{"compound": "tetragonal PbZr2GeO8", "space_group": "I-42m", "method": "r2SCAN", "density [g/cm³]": 7.16, "energy above competing phases [meV/atom]": 43, "cohesive energy [eV/atom]": 5.93}
{"compound": "monoclinic ordered GeSe0.8S0.2", "space_group": "Cm", "method": "r2SCAN", "volume [Å³ per atom]": 23.4}
{"compound": "tetragonal Ba2MgPt2Zn", "space_group": "P-4m2", "method": "r2SCAN", "volume [Å³ per atom]": 26.0}
{"compound": "tetragonal LaNiIrAs2(112) surface", "space_group": "P4/nmm", "system": "spin-paired calculation", "method": "r2SCAN", "work function [eV]": 3.91}
{"compound": "tetragonal SrO2", "space_group": "I4/mmm", "method": "r2SCAN", "static dielectric constant": 12.3}
{"compound": "gamma-CuI", "method": "r2SCAN+rVV10", "remark": "with spin-orbit coupling", "energy above competing phases [meV/atom]": 34}
{"compound": "Li3CaMgPN4", "space_group": "P21/m", "system": "(101) surface", "method": "r2SCAN", "surface energy [J/m²]": 1.09}
{"compound": "tetragonal Sc5InN5", "space_group": "P4/mmm", "method": "r2SCAN", "mean surface energy of the equilibrium shape [J/m²]": 0.53, "share of the equilibrium shape on its main form of face [%]": 71, "flatness of the equilibrium shape": 5.19, "elongation of the equilibrium shape": 1, "sphericity of the equilibrium shape": 0.60, "formation energy of a 5 nm particle [eV per atom]": -1.778}
{"compound": "tetragonal Pt27Cu5", "space_group": "I4/mmm", "method": "r2SCAN", "net magnetic moment [μB per atom]": 0.00}
{"compound": "RuCu", "space_group": "Fd-3m", "method": "r2SCAN", "calculated band gap [eV]": 0.00}
{"compound": "tetragonal Ni2Pt9CuZn3Al(110) surface", "space_group": "P4/mmm", "method": "r2SCAN", "surface energy [J/m²]": 1.91}
{"compound": "monoclinic Y10Th5H4O20F6", "space_group": "C2/m", "method": "HSE06", "net magnetic moment [μB per atom]": 0.00}
{"compound": "monoclinic Ca8PtGe15O40", "space_group": "Pm", "method": "r2SCANh", "net magnetic moment [μB per atom]": 0.00}
{"compound": "orthorhombic ThMn7Pt24", "space_group": "Amm2", "method": "r2SCAN", "shear modulus [GPa]": 70, "Young's modulus [GPa]": 188}
{"compound": "rhombohedral Sc2Fe3Co(21-31) surface", "space_group": "R-3m", "method": "r2SCAN", "work function [eV]": 3.46}
{"compound": "orthorhombic ScSn", "space_group": "Cmcm", "method": "r2SCAN", "density [g/cm³]": 5.72, "energy above competing phases [meV/atom]": 35, "cohesive energy [eV/atom]": 4.30, "states at Fermi level [per eV per atom]": 0.57}